Simulation summary

formula  symmetry  system  theory  result
monoclinic Sr3Ag9In2  #12  Al_In, 1 out of 4  PBEsol  DOS within ~0.4 eV of EF 0.423 states/eV per atom
orthorhombic CrPdAs  #62  -  r2SCAN  DOS within ~0.4 eV of EF 0.307 states/eV per atom; spin polarization near the Fermi level 34.22 %; maximum spin magnetic moment on a single atom 3.423 Bohr magnetons